Computed values

- Zr₂FeRh (P4/mmm): DFT (r2SCAN) Fermi-level density of states 0.62 per eV per atom
- Tb₂ReC₂ (Pnma): DFT (r2SCAN) worst-axis ρ0λ 33.9 ×10⁻¹⁶ Ω m²
- ZnMoF₆ (P3̄1c): hybrid DFT (HSE06) computed electronic band gap 2.21 eV
- LaSn (Cmcm): DFT (r2SCAN) Sn 5p electron count per atom (filled states) 2.8, EF-referenced center of mass of the occupied Sn 5p partial DOS -2.05 eV